Calculated properties

Q: What does PBEsol on HSE06 geometries give for a Si dangling bond (backed by three Si, a model of the Pb1 centre) with added O (charge +1; 0.8 Å into the Si from the interface; nearest its centre are O at 0.8 Å, Si at 0.8 Å and Si at 2.3 Å) in a stack of SiO2 on Si(001) (remark: atoms' shifts narrowly missed their lab check; one small model of the interface; the defect has rebonded away from its first site)?
A: The mean initial-state Si 2p core-electron binding energy shift (ΔCEBE) induced by the defect on 2 atoms lying 3.9 Å from its centre is 0.17 eV, the initial-state O 1s BE with the defect minus that without it, for one atom 4.2 Å from the defect center is 0.32 eV, the defect-induced initial-state Si 2p binding-energy shift for one atom 4.3 Å from the defect center (lower-valued of 2 site types at that distance) is 0.37 eV, the defect-induced Si 2p core-level binding energy shift (initial-state approximation, single atom at 4.3 Å from the defect centre, higher-valued of 2 groups there) is 0.45 eV and the initial-state O 1s BE with the defect minus that without it, for one atom 4.4 Å from the defect center is 0.27 eV.

Task: estimate the PBEsol on HSE06 geometries result for an O vacancy with added F (charge +1; at the Si0.75Ge0.25/SiO2 interface at the channel's upper face; nearest its centre are F at 0.0 Å, Si at 1.8 Å and Si at 1.8 Å) in a stack of HfO2/SiO2 on Si0.75Ge0.25(001) strained to Si (remark: atoms' shifts narrowly missed their lab check; one small model of the interface; the alloy is an ordered stand-in).
Answer: mean initial-state Si 2p core-electron binding energy shift (ΔCEBE) induced by the defect on 2 atoms lying 1.8 Å from its centre 1.15 eV, mean initial-state O 1s core-electron binding energy shift (ΔCEBE) induced by the defect on 2 atoms lying 2.5 Å from its centre 0.72 eV, mean initial-state Si 2p core-electron binding energy shift (ΔCEBE) induced by the defect on 2 atoms lying 3.2 Å from its centre 0.46 eV, initial-state Ge 2p BE with the defect minus that without it, for one atom 3.2 Å from the defect center 0.46 eV, initial-state Si 2p BE with the defect minus that without it, for one atom 3.3 Å from the defect center 0.47 eV and initial-state Ge 2p BE with the defect minus that without it, for one atom 3.6 Å from the defect center 0.36 eV